Computed values

DD-RSH-CAM run on monoclinic As2Se3 in P21/c, Cd on As's site, on the 4e site with 3 Se neighbours at a mean 2.42 Å finished: nearest-neighbour Cd–Se distance, charge state +3 = 2.66 Å, displacement of Cd from the lattice site in charge state +3 = 2.31 Å, nearest-neighbour Cd–Se distance, charge state +1 = 2.60 Å, displacement of Cd from the lattice site in charge state +1 = 1.40 Å, nearest-neighbour Cd–Se distance, charge state -1 = 2.60 Å, displacement of Cd from the lattice site in charge state -1 = 0.31 Å